Calculated properties

compound	symmetry	system	method	DFT (r2SCAN+rVV10) work of adhesion to the magnesium (0001) surface [J m⁻²]
Ta6CN2	#162	partner: Mg(0001), face: (0 0 1)	r2SCAN+rVV10	3.39